Calculated properties

Compound & Space group & System & Theory & Formation enthalpy [eV] \\
\hline
FeCoPd & I4mm & neutral Fe-on-Pd antisite, 27-atom cell, from the pure elements & DFT (PBE) & 0.2 \\